DFT results

HSE12 run on intermetallic CaPdBi, (100) film, about 11 Å thick (on the ordered crystal's own axes), with In for the outermost Bi finished: density of states within about 0.2 eV of the Fermi energy = 0.311 states/eV per atom
rVV10 run on Bi₅SbS₂Te₇ in Cm finished: E_form = -0.2 eV/atom
DFT-HSE06 run on (101̄0) K₂Pb₂Ge₂O₇ surface in P3̄, 15.0 Å film finished: calculated E_gap = 3.8 eV
DFT-PBEsol run on In in P4132, (001) surface, 4.0 Å film finished: work function Φ = 4.2 eV [experimental value: In (phase not stated): work function 4.12 eV (polycrystal or average over low-index faces)]
MGGAC run on Au3In5Sn in P3m1, neutral In vacancy (site 4 of 5), 36-atom cell finished: density of states within about 0.4 eV of the Fermi energy = 0.355 states/eV per atom
r2SCAN+SOC run on ordered Ga₀.₂₅Al₀.₇₅Sb in I4̄2m, neutral Al vacancy (site 2 of 2), 32-atom cell, from the pure elements (remark: doubtful: it includes the strain energy of another functional's geometry) finished: formation energy = 2.6 eV
PET-OMAD-S (machine-learned potential) run on BaSbAsP in Cm finished: aggregate shear-wave velocity VS = 1.897 km/s, elastic Debye temperature θD = 205.5 K
DFT-r2SCAN run on Cd₃AsCl₂Br in Pm, neutral Cl interstitial, 28-atom cell finished: largest atomic shift in the host crystal = 2.499 Å
DFT-r2SCAN run on (100) intermetallic Nb₅Ni surface in Cmmm, 9.1 Å film finished: E_surf = 2.2 J/m2
DFT-PBEsol run on PbSnSSe in R3̄m finished: E_form = -0.5 eV/atom
PBEsol+DMFT run on iron nitride (Fe₈N) in I4/mmm, (101) face, 4.1 Å film finished: largest long-lived d-shell local moment in the paramagnetic state = 2.586 μ_B, largest instantaneous d-shell magnetic moment = 2.795 μ_B
HSEsol run on RbLiCl2 in Cmcm, (100) surface, 4.1 Å film (remark: doubtful: it includes the strain energy of another functional's geometry) finished: E_surf = 0.2 J/m2
DFT-HSE06 run on Ba2In2Bi2P in C2/m, (010) surface, 10.8 Å film finished: calculated E_gap = 0.0 eV
DFT-PBEsol run on intermetallic TaMo₂W₆ in Imm2 finished: density of states within about 0.4 eV of the Fermi energy = 0.425 states/eV per atom, energy relative to the composition-weighted average of TaW₈ and TaMo₈ in their I4/mmm forms = -8.641 meV atom⁻¹
DFT-PBEsol run on ordered Si₀.₅Ge₀.₅ in P4₁22, neutral Si on the Ge site, 64-atom cell, Si-rich finished: formation energy = 0.0 eV
DFT-r2SCAN run on Mn2Fe3Co2 in C2/m, (110) surface, 3.8 Å film finished: net spin moment = 3.0 μ_B/atom
DFT-HSE06 run on (110) intermetallic NiAu₂Zn₃ surface in P4/mmm, 8.5 Å film (remark: doubtful) finished: density of states within about 0.2 eV of the Fermi energy = 0.299 states/eV per atom
HISS run on nickel copper sulfide (NiCuS₄) in C2/c, sheet, 1 layer (remark: doubtful: the k-points may have missed a band edge, or a crossing of bands) finished: calculated minimum vertical band gap = 0.249 eV
rMS-RPBEl run on TeAsI in P2₁/m, sheet, 3 layers finished: calculated E_gap = 1.1 eV
r2SCAN+D3(BJ) run on Zr₄O₄TeS₃ in I4mm finished: direction-averaged hole mass mh (harmonic mean) = 0.554 m₀
DFT-PBEsol run on strontium palladium fluoride (SrPdF₅) in C2/c, Au replacing Pd, 16.7% Au finished: unit cell dimension a = 9.539 Å, lattice constant b = 6.586 Å, cell length c = 8.463 Å, ⟨dNN⟩ (dopant site, 6-fold coordination) = 2.134 Å, relative change in volume per atom = 1.879 %
r2SCAN+rVV10 run on intermetallic Hf₂Pt₃Ni₃ in P6₃/mmc, neutral Pt vacancy, 48-atom cell, from the pure elements finished: formation energy = 2.6 eV
r2SCAN+rVV10 run on Lu₈O₈H₇F in R3m finished: E_form = -2.7 eV/atom
DFT-r2SCAN run on ordered InAs₀.₅Sb₀.₅ in Pm, neutral In vacancy (site 3 of 6), 24-atom cell, from the pure elements finished: formation energy = 2.9 eV
DD-RSH-CAM run on ordered Mg₀.₇₅Hg₀.₂₅Se in P4̄3m finished: calculated largest eigenvalue gap in the neighborhood of the Fermi level = 2.862 eV, calculated highest occupied to lowest unoccupied eigenvalue gap = 2.862 eV
HSE06+D3(BJ) run on Ta9AsTe17 in Cm finished: density of states within about 0.4 eV of the Fermi energy = 0.300 states/eV per atom
DFT-r2SCAN run on CaSc4Pd5 in P4/mmm, (110) surface, 7.0 Å film finished: average nearest-neighbor distance ⟨dNN⟩ = 2.752 Å, z_max − z_min of the slab's atomic positions = 5.290 Å, minimum nearest-neighbour distance = 2.615 Å
DFT-HSE06 run on CdSiSb2 in I-42d, (110) surface, 9.0 Å film finished: average nearest-neighbor distance ⟨dNN⟩ = 2.614 Å, z_max − z_min of the slab's atomic positions = 7.861 Å, minimum nearest-neighbour distance = 2.475 Å
DFT-PBEsol run on intermetallic HfFePd₆ in P6₃/mmc, neutral Pd vacancy (site 2 of 2), 32-atom cell, from the pure elements finished: formation energy = 2.0 eV
PBEsol+SOC run on barium tungsten iron phosphide (BaWFeP₂) in I4̄m2 finished: density of states within about 0.2 eV of the Fermi energy = 0.636 states/eV per atom, largest atomic spin magnetic moment = 1.844 μ_B, maximum absolute site-resolved orbital moment m_orb = 0.106 μ_B
DFT-r2SCAN run on intermetallic MnPd₇ in Fm3̄m, neutral Pd vacancy (next to 12 Pd), 32-atom cell (remark: not the ground state; doubtful) finished: total spin moment per cell = 26.83 μ_B
PBEsol+SOC run on intermetallic Pt₃Au₂, (0001) film, about 12 Å thick ({111} on the underlying cubic axes), with Pd for the outermost Pt finished: density of states within about 0.2 eV of the Fermi energy = 0.894 states/eV per atom